Simulation summary

1. Ho₂SiO₄S in Pbcm: r2SCAN frequency of the strongest IR mode 962 1/cm, IIR of the strongest band 924 km/mol, total IR intensity 5909 km/mol, highest infrared-active longitudinal optical mode frequency 1022 1/cm
2. GaSnMoO₆ in P4₂nm: r²SCAN+U and HSE06 frequency of the strongest IR mode 396 1/cm, IIR of the strongest band 3382 km/mol, total IR intensity 11429 km/mol, highest infrared-active longitudinal optical mode frequency 789 1/cm
3. delafossite CuTaN2 in R-3m: r2SCAN frequency of the strongest IR mode 188 1/cm, IIR of the strongest band 6383 km/mol, total IR intensity 8138 km/mol, highest infrared-active longitudinal optical mode frequency 708 1/cm
4. h-YMnO₃ in P6₃cm: r²SCAN+U and HSE06 frequency of the strongest IR mode 245 1/cm, IIR of the strongest band 1299 km/mol, total IR intensity 4762 km/mol, highest infrared-active longitudinal optical mode frequency 774 1/cm
5. Ba₂AlGeP in P2₁/m: r²SCAN+rVV10 and r²SCAN frequency of the strongest IR mode 268 1/cm, IIR of the strongest band 1122 km/mol, total IR intensity 2849 km/mol, highest infrared-active longitudinal optical mode frequency 463 1/cm
6. Lu₂CuB₄O₁₀ in P2₁/c: r²SCAN and HSE06 frequency of the strongest IR mode 1122 1/cm, IIR of the strongest band 3733 km/mol, total IR intensity 15384 km/mol, highest infrared-active longitudinal optical mode frequency 1303 1/cm
7. 8H-ZnS in P6₃mc: r2SCAN frequency of the strongest IR mode 273 1/cm, IIR of the strongest band 351 km/mol, total IR intensity 535 km/mol, highest infrared-active longitudinal optical mode frequency 342 1/cm [measured: ZnS (zincblende, F-43m): zone-centre LO phonon 350 cm⁻¹ (298 K, Raman scattering)]
8. Ti3NbO8 in C2/m: r²SCAN+U and HSE06 frequency of the strongest IR mode 126 1/cm, IIR of the strongest band 3651 km/mol, total IR intensity 25391 km/mol, highest infrared-active longitudinal optical mode frequency 824 1/cm